Task: estimate the SG4 result for Sn2Ge3Si3 [Cm, No. 8].
Answer: mixing enthalpy with respect to Cm Ge5Si3 and Cm Sn5Si3 13.24 meV/atom